Calculated properties

| compound | space group | case | functional | result |
|---|---|---|---|---|
| SnSi2Ge3 | C2/m | (100) surface, 17.2 Å film, hydrogen-capped | HSEsol | EA 3.64 eV |
| Ga3Al2P2As3 | C2 | - | LDA | incompressibility 80 GPa |
| Ga<sub>3</sub>AuLa<sub>3</sub>Ge<sub>2</sub> | P-62m | (10-10) slab, film thickness 6.3 Å | vdW-DF2 | work function Φ 2.37 eV |
| GaAuCa<sub>2</sub> | Amm2 | (010) slab, film thickness 8.2 Å | r2SCAN+SOC | D(E) averaged from about 0.2 eV below to about 0.2 eV above E<sub>F</sub> 0.767 states/eV per atom |
| Mo<sub>2</sub>TaZrS<sub>8</sub> | Pmm2 | - | r2SCAN+SOC | D(E) averaged from about 0.4 eV below to about 0.4 eV above E<sub>F</sub> 0.466 states/eV per atom |
| Sn<sub>2</sub>Hf<sub>3</sub>S<sub>2</sub>Se<sub>8</sub> | P-3m1 | Sb<sub>Sn</sub>, site fraction 1/6 | SevenNet-0+D3(BJ) (machine-learned potential) | energy of substitution 0.69 eV |
| Bi2Sb2S3Se3 | Pmc21 | - | r2SCAN+D3(BJ)+SOC | harmonic mean of the directional hole effective masses 0.629 m0 |
| MoK<sub>2</sub>O<sub>3</sub>S | P-1 | F<sub>S</sub>, site fraction 1/4 | r2SCAN | total magnetic moment per cell 1 μB; maximum local spin moment 0.375 μB |
| delta-Al<sub>3</sub>Pd<sub>2</sub> | - | (10-10) slab, film thickness 10.9 Å | HSE06 | work function Φ 4.58 eV |
| Pt6Al7InSi | P1 | - | r2SCAN | theoretical band gap 0.00 eV |
| CoFeSi | - | (010) slab, around 7 Å in thickness | PBEsol+DMFT | largest screened d-shell local moment in the paramagnetic phase 2.109 μB; max. d-shell μ<sub>inst</sub> 2.458 μB |
| NpTe | Pm-3m | (110) slab, film thickness 7.8 Å | r2SCAN | work function Φ 2.79 eV |